Formula; Case; Functional; Emission bandwidth at 300 K for hole capture by a center of charge 0 [eV]
corundum-type Mg4Nb2O9; F-on-O substitution, 6f site at (0.29, 0, 0.25); r2SCAN with HSE06 band edges; 0.70